First-principles data

triclinic CrF6Ti (space group P-1)
functional: r²SCAN+U
maximum local spin magnetic moment μ_spin within a sphere: 2.43 μ_B